First-principles data

At the optB88-vdW//r2SCAN+rVV10 level, the reaction Ru(EtCp)(dmpd) → C14H19Ru* + H* (by C-H scission; Ru(EtCp)(dmpd) = (2,4-dimethylpentadienyl)(ethylcyclopentadienyl)ruthenium) at a full inhibitor layer of butanethiol (bound by BuSH → C4H9S* + ½ H2; 6.1 per nm²), less one molecule per cell, on bare Cu(111) (1.48 nm² cell) (remark: not checked against measurements; a product has no bond to the surface, and might desorb) shows an energy of the adsorbed products relative to the separated reactants of 0.52 eV.
According to transition-state theory on optB88-vdW//r2SCAN+rVV10, H2O adsorbed on a full inhibitor layer of HCOOH (bound by HCOOH + OH* → CHO2* + H2O; 6.7 per nm²) on amorphous HfO2 with 6.7 OH per nm² (1.19 nm² cell) (remark: r2SCAN+rVV10 missed its lab check on layers' densities and losses; one patch of a glass that a learned potential made) has an activation energy for molecular desorption from the Arrhenius equation at 250 °C of 0.57 eV, a log10[k_des,mol (s⁻¹)] at 150 °C of 9.7, a log10[k_des,mol (s⁻¹)] at 250 °C of 11.0, a log10[k_des,mol (s⁻¹)] at 350 °C of 11.9 and a log10[k_des,mol (s⁻¹)] at 450 °C of 12.5.
At the r2SCAN+rVV10 level, the reaction Ru(dmbd)(CO)3 → Ru(dmbd)(CO)2* + CO (Ru(dmbd)(CO)3 = tricarbonyl(2,3-dimethylbutadiene)ruthenium) on Si(100)-(2×1), with one NH2 and one H on each dimer, and every NH2 on the same side of the row (1.18 nm² cell) shows a Ru–N separation at the saddle point for the bond that forms of 2.77 Å, a dTS(Ru–C) of the bond cleaved in the reaction of 2.72 Å, a lower bound on the magnitude of the imaginary vibrational frequency at the transition state of 110 1/cm and a zero-point energy difference between the transition state and the separated reactants of -0.03 eV.
According to transition-state theory on optB88-vdW//r2SCAN+rVV10, the reaction Hf(NMe2)4 → C8H23HfN4* + H* (by C-H scission; Hf(NMe2)4 = tetrakis(dimethylamido)hafnium) at a full inhibitor layer of acetic acid (bound by AcOH → C2H3O2* + ½ H2; 7.2 per nm²), less one molecule per cell, on bare Pt(111) (1.67 nm² cell, gas at 10 Pa) (remark: not checked against measurements; a product has no bond to the surface, and might desorb; from a constrained structure, not a true saddle; with estimated vibrations) has a log10 kr (reverse reaction, kr in s⁻¹) at 250 °C of 10.3.
At the HSE06-D3(BJ)//r2SCAN+rVV10 level, the reaction O-[C4H12NSi]* + WCl5 → O-WCl4* + [C4H12NSi]Cl at a full inhibitor layer of bis(dimethylamino)dimethylsilane (bound by SiMe2(NMe2)2 + H* → SiC4H12N* + C2H7N; 1.8 per nm²) on amorphous Al2O3 surface bearing 7.2 OH groups per nm² (1.11 nm² supercell) (remark: not checked against measurements; from a constrained structure, not a true saddle; one patch of a glass that a learned potential made; the slab has a lower form; the true top may be higher) shows an ETS − E(separated reactants) of -0.73 eV.
At the transition-state theory on optB88-vdW//r2SCAN+rVV10 level, the reaction [C5H7O2]* + Mo(C6H6)2 → [C5H7O2]Mo(C6H6)* + C6H6 at a full inhibitor layer of acetylacetone (enol) (bound by Hacac → C5H7O2* + ½ H2; 3.4 per nm²), less one molecule per cell, on TiN(100) (clean surface) (A = 1.78 nm², P = 10 Pa) (remark: not checked against measurements; a structure isn't fully relaxed; the top may be a constrained point on the way into the layer; with estimated vibrations) shows a log10 of the reactive sticking probability at 250 °C of -9.8.
At the transition-state theory on r2SCAN+rVV10 level, MoO2Cl2 adsorbed on bare β-Mo2N(001) (1.44 nm² supercell) (remark: not checked against measurements; r2SCAN+rVV10's magnetism here may be an artefact; the slab has a lower form) shows an activation energy for molecular desorption from the Arrhenius equation at 250 °C of 5.69 eV, a log₁₀ of the Arrhenius prefactor for desorption of the intact molecule, in s⁻¹, at 250 °C of 19.3, a log10[k_des,mol (s⁻¹)] at 150 °C of -48.5, a log10[k_des,mol (s⁻¹)] at 250 °C of -35.5, a log10[k_des,mol (s⁻¹)] at 350 °C of -26.8 and a log10[k_des,mol (s⁻¹)] at 450 °C of -20.4.
According to transition-state theory on optB88-vdW//r2SCAN+rVV10, the reaction Ta(NtBu)(NMe2)3 → C10H26N4Ta* + H* (by C-H scission; Ta(NtBu)(NMe2)3 = (tert-butylimido)tris(dimethylamido)tantalum) at a full inhibitor layer of aniline (bound by aniline → C6H6N* + ½ H2; 2.7 per nm²) on bare (110) face of tungsten (A = 1.48 nm², P = 10 Pa) (remark: not checked against measurements; an unconfirmed saddle; the inhibitors move aside, over an unknown barrier; with estimated vibrations) has an activation energy for reaction out of the adsorbed state from the Arrhenius equation at 250 °C of 1.03 eV, a log10[k(250 °C)/s⁻¹] for the adsorbed precursor state reacting of -0.8 and a log10 of the reactive sticking probability at 250 °C of -10.2.